When As1 Ni1 Sn1 Sr1 (Cmcm) is calculated with r2SCAN, the density of states at the Fermi level with spin-orbit coupling is 0.51 per eV per atom.
When Ni1 Sb1 Se4 (P2/m) is calculated with r²SCAN+rVV10, the density of states at the Fermi level with spin-orbit coupling is 0.32 per eV per atom.